First-principles data

[PBE] W2TiVO8 [Pmmm], +3% biaxial strain in the (001) plane (remark: doubtful): DOS within ~0.4 eV of E_F = 0.684 states/eV per atom, strain energy per atom = 33.40 meV atom⁻¹, mean biaxial stress (tension positive) = 15.44 GPa
[PBE] TiIr3O8 [C2/m, no. 12], pressurized to 5 GPa: DOS within ~0.4 eV of E_F = 0.402 states/eV per atom
[LDA] Fe5Co6Pt [Pmmm], +3.6% shear strain between [100] and [001]: DOS within ~0.4 eV of E_F = 1.055 states/eV per atom, spin polarization around the Fermi energy = -36.49 %, largest atomic spin magnetic moment = 2.585 Bohr magnetons, strain energy per atom = 6.218 meV atom⁻¹, shear stress σ_s = 5.075 GPa
[LDA] L11 PdPt (remark: doubtful): DOS within ~0.4 eV of E_F = 1.531 states/eV per atom
[LDA] Nb2WTiO8 [Pm, no. 6], under biaxial strain of -0.8% in the (001) plane: DOS within ~0.4 eV of E_F = 0.448 states/eV per atom
[LDA] Sr3Ru2SnO9 [P4/mmm]: DOS within ~0.4 eV of E_F = 0.632 states/eV per atom, largest atomic spin magnetic moment = 0.000 Bohr magnetons
[LDA] TaNbCN [R3m, no. 160]: DOS within ~0.4 eV of E_F = 0.307 states/eV per atom
[PBEsol] CrN [I4/mmm, no. 139], under biaxial strain of -4.5% in the (001) plane: DOS within ~0.4 eV of E_F = 0.768 states/eV per atom, largest atomic spin magnetic moment = 1.856 Bohr magnetons, strain energy per atom = 86.59 meV atom⁻¹, mean biaxial stress (tension positive) = -39.56 GPa; vs experimental value: unstrained CrN (phase not stated): ordered moment 2.36 μB (for Cr, 4.2 K, low-temperature distorted phase, neutron diffraction)
[WC] Ru3IrO8 [Cmmm, no. 65], under biaxial strain of +1% in the (010) plane: DOS within ~0.4 eV of E_F = 0.559 states/eV per atom
[PBE] ZrSn3S6Te2 [Cm, no. 8], biaxially strained by +3.6% in the (001) plane, cell otherwise fixed: DOS within ~0.4 eV of E_F = 0.253 states/eV per atom, mean biaxial stress (tension positive) = 1.431 GPa
[PW91] Hf5ZrN6 [P2/m, no. 10]: DOS within ~0.4 eV of E_F = 0.284 states/eV per atom
[WC] Co3Bi2P2 [C2/m, no. 12]: DOS within ~0.4 eV of E_F = 0.870 states/eV per atom
[LDA] Hf6C5 [C2/m, no. 12], under biaxial strain of +2.4% in the (001) plane: DOS within ~0.4 eV of E_F = 0.242 states/eV per atom, strain energy per atom = 22.10 meV atom⁻¹, mean biaxial stress (tension positive) = 10.76 GPa
[PBE] Ta3Se8 [R-3, no. 148]: DOS within ~0.4 eV of E_F = 0.471 states/eV per atom
[PBEsol] Pt6STe5 [Cm, no. 8], sheared by +1.8% between the [100] and [010] axes: DOS within ~0.4 eV of E_F = 0.466 states/eV per atom, strain energy per atom = 0.697 meV atom⁻¹, shear stress σ_s = 0.582 GPa
[revPBE] Pt2Ge [Pnma, no. 62]: DOS within ~0.4 eV of E_F = 0.252 states/eV per atom